{"compound": "tetragonal Zr2Hf2Si4SeS3", "space_group": "#107", "method": "PET-OMAD-S (machine-learned potential)", "bulk modulus [GPa]": 130}
{"compound": "trigonal VNb3C2N2", "space_group": "#156", "method": "SevenNet-l3i5 (machine-learned potential)", "bulk modulus [GPa]": 273}
{"compound": "triclinic AlScGa2In2N6", "space_group": "#1", "method": "PET-OMat-S+D3(BJ) (machine-learned potential)", "bulk modulus [GPa]": 154}
{"compound": "orthorhombic Zn2CdMgO4", "space_group": "#38", "method": "PBE", "bulk modulus [GPa]": 104}
{"compound": "Mg2SnGeO6", "space_group": "Cm", "method": "MACE-MPA-0 (machine-learned potential)", "bulk modulus [GPa]": 115}
{"compound": "orthorhombic Hf4ZnCa2SnO12", "space_group": "#71", "method": "SevenNet-l3i5 (machine-learned potential)", "bulk modulus [GPa]": 169}
{"compound": "tetragonal MgNa4Te2Cl2", "space_group": "#139", "method": "r2SCAN", "bulk modulus [GPa]": 29}
{"compound": "tetragonal Pt2RbCs3Cl12", "space_group": "#115", "method": "PBE", "bulk modulus [GPa]": 9}
{"compound": "monoclinic Ga4AsPSb2", "space_group": "#6", "method": "MACE-MPA-0+D3(BJ) (machine-learned potential)", "bulk modulus [GPa]": 67}
{"compound": "orthorhombic Ba2OI2", "space_group": "#72", "method": "MACE-MPA-0 (machine-learned potential)", "bulk modulus [GPa]": 23}
{"compound": "monoclinic Ni4Pt", "space_group": "#12", "method": "EAM (force field)", "bulk modulus [GPa]": 197}
{"compound": "orthorhombic Ni2CoFe", "space_group": "#47", "method": "PET-OMat-S (machine-learned potential)", "bulk modulus [GPa]": 188}